compound & case & theory & remark & result \\
\hline
V_O–H complex with a single H in a-InGaZnO4 (quenched at 3 K/ps) & averaged over sites & HSE06 (relaxed in HSE06) & a learned potential made the glass; not checked against measurements; the RPA puts such levels lower in energy; leaves out sites that trap nothing, so probably too deep for the whole film; some of its traps are shallow in r2SCAN, and may ionise in a larger cell & E_c − ε(+/-) -0.70 eV; position of the +1/-1 charge-state transition below the conduction band bottom, once each charge state has taken any downhill hop -0.82 eV \\
N on O's site in amorphous In-Ga-Zn oxide (In:Ga:Zn = 1:4:1) & at an O site originally bonded to Ga at 1.87 Å, Ga at 2.10 Å, In at 2.18 Å & r²SCAN & a learned potential made the glass; not checked against measurements, and a related check on crystals missed; the RPA puts such levels lower in energy; one site in one model & E_c − ε(+/-) 0.80 eV \\
F_O in amorphous In-Ga-Zn-O (In:Ga:Zn = 1:2:1) & in place of an O atom that had two Ga neighbors at 1.84 and 1.87 Å and one Zn neighbor at 2.33 Å & DD-PBE0 & a learned potential made the glass; not checked against measurements; one site in one model; includes a lasting rearrangement of the glass & E_c − ε(+/-) -0.30 eV \\
F_O in amorphous In-Ga-Zn-O (In:Ga:Zn = 2:1:2) & O position, pre-defect bond distances (Å): 1.88 (Zn), 2.07 (Ga), 2.16 (In), 2.34 (In) & HSE06 (relaxed in HSE06) & a learned potential made the glass; not checked against measurements; one site in one model & E_c − ε(+/-) -0.53 eV \\
+2 charge state of the peroxide created when holes self-trap in amorphous 3:1:1 In-Ga-Zn oxide & sites at the valence band top, averaged & DD-PBE0 & a learned potential made the glass; not checked against measurements, and a related check on crystals missed & E_c − ε(2+/0) 1.70 eV; ε(2+/0) − E_v 1.30 eV \\
H interstitial in amorphous In-Ga-O (In:Ga = 1:5) & averaged over sites & r²SCAN & a learned potential made the glass; not checked against measurements; the RPA puts such levels lower in energy & (+1/-1) transition level below the conduction band minimum (only hydride configurations counted for charge -1) -0.69 eV \\
interstitial O in amorphous In-Ga oxide (In:Ga = 1:1) & at a site where it rests at charge 0 as a peroxide ion, with O bonded to Ga at 1.90 Å, In at 2.18 Å, In at 2.53 Å, and O bonded to In at 2.13 Å, In at 2.43 Å & HSE06 (relaxed in HSE06) & a learned potential made the glass; not checked against measurements, and a related check on crystals missed; the RPA puts such levels lower in energy; one site in one model & E_c − ε(0/2-) 0.99 eV \\
self-trapped-hole peroxide state (q = +2) in amorphous In2O3 & location: within a few Å of O (VBM site), original bonds: In 2.14 Å, In 2.21 Å, In 2.31 Å, In 2.31 Å & DD-PBE0 & a learned potential made the glass; not checked against measurements, and a related check on crystals missed; one site in one model & E_c − ε(2+/0) 1.32 eV; ε(2+/0) − E_v 1.22 eV \\